MACE-MPA-0 (machine-learned potential) gives the (100) facet of La$_{2}$ScTe$_{2}$S$_{2}$ (space group I4/mmm) (t$_{film}$ = 4.8 Å) a γ$_{surf}$ of 0.34 J m-2.